{"formula": "indium gallium zinc oxide", "sg": "R3m, No. 160", "case": "Fe_Zn, ordered approximant, q = +1 defect with 5 unpaired e⁻, 1E20 defects/cc, free-carrier scattering not included", "xc": "HSE06 (partly with r2SCAN force constants) + T-matrix and Boltzmann transport", "remark": "the same calculation in r2SCAN missed its lab check on dopants that give free carriers; the defect's scattering is probably a little low; leaves out scattering by the defect's spin or reorientation; the real, disordered material conducts heat much less well", "mean defect scattering rate of 0.5 THz phonons [ns⁻¹]": 0.0031, "mean defect scattering rate of 1 THz phonons [ns⁻¹]": 0.047, "mean defect scattering rate of 1.5 THz phonons [ns⁻¹]": 0.28, "mean defect scattering rate of 2 THz phonons [ns⁻¹]": 1.3, "mean defect scattering rate of 3 THz phonons [ns⁻¹]": 15, "mean defect scattering rate of 4 THz phonons [ns⁻¹]": 15}
{"formula": "gas-phase dissociative electron attachment e⁻ + Mo(CO)5(CNMe) → Mo(CO)4(CNMe)⁻ + CO", "case": "CNMe: methyl isocyanide", "xc": "PBE0-D3(BJ)//ωB97X-D3(BJ)", "remark": "not checked against measurements", "thermochemical threshold at 0 K [eV]": 0.23}